Simulation summary

Within TASK on r²SCAN geometries, the P6₃mc phase of ZnO with 1.39% of its zinc atoms replaced by lutetium (5.9×10²⁰ cm⁻³) (regularly spaced neutral dopants, constrained to the pristine r2SCAN cell, no SO coupling) (remark: not checked against measurements) is found to have a Fermi level relative to the conduction band minimum in the rigid-band model of the undoped host with the same number of electrons of 0.789 eV and a density of states at E_F with the host bands unperturbed and E_F shifted to give the same electron concentration of 1.4e+21 per eV per cm³.

Vacancy-mediated migration of Na in IrSi [Pnma] (Si-substitutional, in a pair with V_Si, axes chosen so that c > a > b) was studied in optB86b-vdW on r²SCAN geometries (remark: not checked against measurements; may not be converged with the cell's size; the host rearranges differently round the pair and the lone vacancy), where its solute–vacancy binding enthalpy at 0 K (positive when the pair is bound) equals 1.16 eV.

Within B2GP-PLYP-D3(BJ)//ωB97X-D3(BJ), the gas-phase dissociative ionization e⁻ + Hf(OMe)4(thf) → Hf(OMe)3(thf)⁺ + OCH3 + 2 e⁻ (thf: tetrahydrofuran) (remark: not checked against measurements) is found to have a reaction threshold energy from thermochemistry at 0 K of 8.94 eV.

A nearest-neighbor C_O–Cu_i pair in alpha-quartz SiO2 (net magnetization 1 μB (q = -2), 0 μB (q = -3), metastable geometry for q = -3) was studied in DD-r²SCAN (remark: one charge is never the lowest (negative U); an unsure charge correction; such values missed their lab check), where its E_rel (q = -2, from the q = -3 geometry) equals 1.72 eV, its Huang–Rhys factor S for relaxation in charge state -2 from the geometry of charge state -3 equals 90, its ħΩ (charge -2, -2/-3 configuration coordinate) equals 16 meV, its E_rel (q = -3, from the q = -2 geometry) equals 2.06 eV, its Huang–Rhys factor S for relaxation in charge state -3 from the geometry of charge state -2 equals 79 and its ħΩ (charge -3, -2/-3 configuration coordinate) equals 23 meV.

Within rev-vdW-DF2, the band of the symmetric N-H stretch of NH2 bonded to Hf (the lower in wavenumber of 2 such; one mode per cell) at the reacting site after the step N-HfCl2(NH2)* + NH3 → N-HfCl(NH2)2* + HCl (earlier: HfCl4 binds at N-H and loses Cl as HCl, then NH3 replaces the grafted group's Cl with NH2, releasing HCl) on β-Si3N4(0001) with NH2 and NH coverages of 6.0 and 6.0 nm⁻² (cell area 1.5 nm²) (remark: not checked against measurements; the product may have lower forms) is found to have an integrated IR absorption intensity per cell, polarised along the surface normal of 0.3 km/mol.

an intermediate in the gas-phase ligand metathesis WH(O)2Cl + BH3 → WH2(O)2 + BH2Cl (singlet, whose only reacting bonds are the old W-Cl and the new W-H, off the path) was studied in PBE0-D3(BJ)//ωB97X-D3(BJ) (remark: not checked against measurements), where its enthalpy minus the summed enthalpies of the isolated reactants, all at 298 K equals -147.0 kJ mol⁻¹.

the reaction Ti(N(CH3)2)2Cl2* → Ti(CH3NCH2)(N(CH3)2)Cl2* + H* on Si/Ti-terminated Ti5Si3(0001) was studied in optB88-vdW//rev-vdW-DF2 (remark: this method puts whole depositions too far uphill; the program warned about an electronic state), where its surface reaction energy ΔE, each adsorbate in its own cell equals -1.10 eV.

Within ωB97M-V//ωB97X-D3(BJ) (ωB97X-V for some structures), the gas-phase abstraction pathway from RuCl2(CO)3 + CH3 to RuCl(CO)3 + CH3Cl is found to have an Eckart tunnelling factor κ at 100 °C for the highest TS of 1.3, an Eckart tunnelling factor κ at 200 °C for the highest TS of 1.2, an Eckart tunnelling factor κ at 300 °C for the highest TS of 1.1 and an Eckart tunnelling factor κ at 400 °C for the highest TS of 1.1.

Within HSE06 ΔSCF on r²SCAN+rVV10 geometries, a C atom (bonded to 3 H and C; 2.4 Å above the adsorbate-free surface's top heavy atom; one of 2 alike) of intact adsorbed AlEt3 on clean AlN(10-10) (surface coverage 1.08 nm⁻²) (remark: its lab check passed, but had no case like this; partly dissociated, with a bond stretched by over 18%; at best metastable, as a reacted form is lower) is found to have a C 1s core ionization energy (relative to the vacuum level of the surface with no adsorbate, calibrated using one experimental peak) of 289.86 eV.

F diffusion along the Σ9 (114)[1-10] symmetric tilt grain boundary in bcc W was studied in r²SCAN (remark: this method missed its lab check), where its activation energy for diffusion along [1-10] (including any defect formation energy) equals 0.92 eV, its activation energy for diffusion along [22-1] (including any defect formation energy) equals 3.88 eV, its activation energy difference relative to bulk diffusion, along the easiest direction equals -0.03 eV and its E_a,gb(min) − E_a,bulk + ΔE_seg equals -3.51 eV.

Within optB88-vdW//rev-vdW-DF2, ZrBr on Al-terminated ZrAl3(110) with the ZrAl₃-type (D0₂₃) structure (remark: the same calculation in rev-vdW-DF2 missed its lab check) is found to have a formation energy, ΔE_form, using solid Zr, HBr gas and H2 gas as references of -2.19 eV.

the reaction Ir(C2H4)2(acac)* + H* → Ir(C2H4)2* + Hacac* on Ir(100) (Hacac: acetylacetone (enol), acac: acetylacetonate) was studied in harmonic transition-state theory on rev-vdW-DF2 (remark: this method missed its lab check on barriers; the saddle is only one stage's, and another may be higher; DFT didn't follow the whole path; an earlier saddle may be higher), where its log10 of the forward rate constant in s⁻¹ at 200 °C, per site at unit coverages equals 3.1, its log10 of the forward rate constant in s⁻¹ at 300 °C, per site at unit coverages equals 4.8 and its log10 of the forward rate constant in s⁻¹ at 400 °C, per site at unit coverages equals 6.0.

a near-interface Si dangling bond with three Si back-bonds at HfSiO4/Si(001) (0.6 Å into the Si from interface 1, the upper (001) face of Si against HfSiO4, total charge 0, reaction: among the atoms of Si• + HCl, a step that breaks Cl-H and forms Si-H) was studied in r²SCAN (remark: one path at one site in one model; a more direct path may be much lower; not checked against measurements), where its transition-state energy relative to the isolated neutral dangling bond and gas-phase HCl equals 0.52 eV.

Nb on Hf's site next to Sr on Hf's site in monoclinic HfO2 [P21/c] (charge -2, spin 1/2, about C1 symmetry, nucleus: Sr with 7 O at 2.29 to 2.47 Å, part of the defect, 3.31 Å from the atom with the most spin) was studied in HSE, where its ⁸⁷Sr quadrupole coupling e²Qq/h equals 40.1 MHz, its nuclear quadrupole coupling asymmetry η equals 0.77 and its net spin within the atom's Voronoi cell equals 0.000 electrons.

Within DD-r²SCAN, Co on Y's site in cubic Y2O3 [Ia-3] (on the Y site with 6 O neighbours at a mean 2.28 Å, net spin 3 μB at charge +1 and 4 μB at charge 0, in a metastable form at charge +1) (remark: the same atoms are lower as another defect; such values missed their lab check) is found to have a free-to-bound emission linewidth at 0 K (electron capture in charge state +1) of 0.54 eV.

Within rev-vdW-DF2, atomic N adsorbed on Ru(0001) precovered with 0.6 cymene per nm² (1.59 nm² cell, cymene: p-cymene) is found to have a shortest adsorbate-to-substrate N–Ru bond distance of 1.91 Å.

Within HSE06//r²SCAN+rVV10, the reaction O(surface) + Br2(g) → 2 Br(surface) + 1/2 O2(g) on α-Al2O3(1-102) (initially bare) after replacement of 4.1 O/nm² with 2 Br per O (1.22 nm² surface cell) (remark: not checked against measurements; a rebuilt layer, which a real surface needn't reach) is found to have a coverage-averaged reaction energy, 0 → this coverage of 0.76 eV.

Within r²SCAN, an O atom (bonded to 1 Ga and 2 Zn; 2.68 Å from the defect) at an O vacancy with one H 3.4 Å away (charge +1; as H on metal; the missing O was bonded to 2 Ga and 1 Zn; the metals nearest to the vacant site are Ga at 1.7 Å, Ga at 2.0 Å, Zn at 2.1 Å, Ga at 3.3 Å and Zn at 3.4 Å) in amorphous Ga-Zn oxide (Ga:Zn = 2:1) (remark: such values missed their lab check; a learned potential made the glass) is found to have an electric quadrupole coupling constant C_Q of the O-17 nucleus of 5.40 MHz and an asymmetry parameter of the nuclear quadrupole interaction of 0.46.

cyclo[C(O)CCH2CHCHCCHCH]* on Rh(100) was studied in RPBE//rev-vdW-DF2 (remark: the same calculation in rev-vdW-DF2 missed its lab check), where its energy of formation from H2O(g), CH4(g) and H2(g) equals 11.04 eV.

A surface O atom (bonded to Ta, and to Zr of the adsorbate; 1.0 Å below the adsorbate-free surface's top heavy atom) beside the adsorbed product of the step O-Zr(C5H5)(NMe2)2* + H2O → O-Zr(C5H5)(NMe2)(OH)* + HNMe2 (earlier: ZrCp(NMe2)3 binds at O-H and loses NMe2 as HNMe2) on OH-terminated amorphous Ta2O5 (4.7 OH nm⁻²) (surface coverage 0.79 nm⁻²) was studied in r²SCAN on r²SCAN+rVV10 geometries (remark: one small patch, and a learned potential made the glass; the surface is metastable, as it has a lower form; the product may have lower forms), where its ground-state Bader charge of O equals -1.21 e and its q_Bader(O) with the core hole (hole charge included) equals -0.74 e.

polar orthorhombic Hf0.5Zr0.5O2 (space group 29) with cation-site Sc at 12.5% and compensating O vacancies on 3.12% of the O sublattice ((111) layer under equibiaxial strain of 0%, one Hf14Zr14Sc4O62 special quasi-random cell, domain-wall-free switching with interchange of spacer and polar sublayers) was studied in r²SCAN+rVV10, where its V‡ per cation site equals 33.45 Å3 and its calculated band gap (at the transition state) equals 4.27 eV.

Within rev-vdW-DF2, Al(C2H5)3 adsorbed on the Al/Ru-terminated RuAl(110) surface is found to have an adsorption-induced change in zero-point energy of -0.05 eV, a Bader charge on the adsorbate (net) of 0.18 e, a change in work function due to adsorption of one adsorbate per 1.01 nm² of -0.73 eV and a highest unscaled harmonic adsorbate frequency ω_max of 3022 cm⁻¹.

an α-In2Se3-type single layer of AlInSe2Te whose five atomic planes run Se, Al, Te, In, Se from the bottom up (relaxed from a polar start, tetrahedral metal below and octahedral metal above) was studied in r²SCAN+rVV10 (remark: not checked against measurements; another form is lower than the polar one), where its d_Al–Se for Al with CN = 4 equals 2.52 Å, its d_Al–Te for Al with CN = 4 equals 2.52 Å, its d_In–Se for In with CN = 6 equals 2.66 Å and its d_In–Te for In with CN = 6 equals 3.01 Å.

rock-salt AlN co-doped with 4.17 at.% Li and 4.17 at.% P (cation basis) (cell and ions relaxed to zero stress, single Al44Li2P2N48 SQS cell) was studied in r²SCAN+rVV10 (remark: not checked against measurements), where its a equals 4.031 Å.

A nearest-neighbor O_As–H_i pair in cubic GaAs (charge +1, spin 1/2, about Cs symmetry, nucleus: As with 4 Ga at 2.43 to 2.45 Å, 2.43 Å from the atom with the most spin, mean of 2 alike) was studied in r²SCAN on HSE06 geometries (remark: this charge is never the stable one), where its ⁷⁵As nuclear quadrupole coupling constant equals 11.1 MHz and its net spin within the atom's Voronoi cell equals 0.051 electrons.

Within r²SCAN, an O atom (bonded to 1 In and 2 Zn; 3.54 Å from the defect) at interstitial H (charge -1; as a hydroxyl; nearest metals Ga at 2.3 Å, Zn at 2.5 Å, Ga at 2.5 Å, Ga at 2.8 Å and Zn at 3.0 Å) in amorphous In-Ga-Zn oxide (In:Ga:Zn = 1:1:2) (remark: such values missed their lab check; a learned potential made the glass; metals trap two of the electrons, and in HSE06 such forms are almost never as stable as charge +1; includes a lasting rearrangement of the glass) is found to have an electric quadrupole coupling constant C_Q of the O-17 nucleus of 4.14 MHz and an asymmetry parameter of the nuclear quadrupole interaction of 0.69.

aqueous complex formation ([Sr(H2O)9]^2+ + C3H2O4^2- = [Sr(C3H2O4)(H2O)7] + 2 H2O) (ligand, in any protonation state: malonate) was studied in r²SCAN-D4/SMD//B3LYP-D4 with no outer waters (remark: the same calculation in ωB97M-V/SMD missed its lab check; the method's mean absolute error on like measurements is 10.1 log units), where its log10 of the stability constant at 25 °C equals 7.2.

Within HSE, Os_Ti in rutile TiO2 [P42/mnm] (charge +1, spin 3/2, about D2h symmetry, nucleus: Ti with 6 O at 1.89 to 2.01 Å, 3.02 Å from the atom with the most spin, mean of 2 alike) is found to have a net spin within the atom's Voronoi cell of 0.006 electrons, an atomic s spin population ρ_s (PAW sphere) of 0.003 electrons, a net p-electron spin within the atom's projector augmented-wave sphere of 0.002 electrons and a d-projected spin magnetization within the atom's PAW sphere of 0.002 electrons.

Within r²SCAN, a nearest-neighbor C_O–Ca_Zr pair in monoclinic ZrO2 (net charge +4, oxygen site of coordination number 3, defect symmetry C1) is found to have an interatomic distance d_C–O from the defect C, averaged over 3 adjacent O atoms of 1.280 Å and a net spin magnetic moment of 0 Bohr magnetons.

gaseous BH2(OH) (name: hydroxyborane) was studied in binary-encounter-Bethe (BEB) theory on G0W0 levels//ωB97X-D3(BJ) (remark: not checked against measurements), where its total electron-impact ionization cross section at 15 eV equals 0.284 Å², its total electron-impact ionization cross section at 20 eV equals 1.21 Å², its total electron-impact ionization cross section at 30 eV equals 2.73 Å², its total electron-impact ionization cross section at 50 eV equals 4.06 Å², its total electron-impact ionization cross section at 70 eV equals 4.43 Å² and its total electron-impact ionization cross section at 100 eV equals 4.41 Å².

Within r²SCAN+rVV10 on r²SCAN geometries, mode I cleavage on (100) in NiSi2 [Fm-3m] (fluorite structure, cleaved between atomic planes 1.35 Å apart, one face Si-terminated and the other Ni-terminated) (remark: not checked against measurements) is found to have a work of cleavage into two relaxed (1×1) surfaces of 3.97 J/m², a rigid W_sep (both faces together, unrelaxed) of 4.42 J/m² and a maximum traction under rigid separation (estimated at the r2SCAN peak-traction opening) of 27.6 GPa.

Within GGA-PBEsol, Pt adatom on Pt(111), ε_biax = +3% is found to have a shortest distance to an Pt atom at the transition state of the lowest-barrier hop of 2.47 Å, an elevation above the unadsorbed surface's outermost atom at the activated state of the easiest hop of 1.75 Å, a Bader charge in the transition state (TS) of the easiest hop of -0.06 e and an abs(μ_spin) on the adatom (Hirshfeld, easiest-hop saddle) of 0.00 Bohr magnetons.